Simulation summary

AsLa4P3 in Pm-3m, temperature: 300, doping: 20 by PBEsol → n-type Fermi surface complexity factor N_v*K* at 10²⁰ cm⁻³ and 300 K 6.7, complexity factor (p-type, 10²⁰ carriers/cm³, 300 K) 4.5
TlCuTe in Pnma, temperature: 300, doping: 20 by r2SCAN → n-type Fermi surface complexity factor N_v*K* at 10²⁰ cm⁻³ and 300 K 1.8, n-type power factor anisotropy at 300 K (best-axis peak over worst-axis value at the same doping) 1.9, complexity factor (p-type, 10²⁰ carriers/cm³, 300 K) 1.7, best-to-worst-axis S²σ ratio at 300 K, at the hole concentration that maximizes the best-axis S²σ 3.8, two-signed thermopower at 300 K -30 μV K⁻¹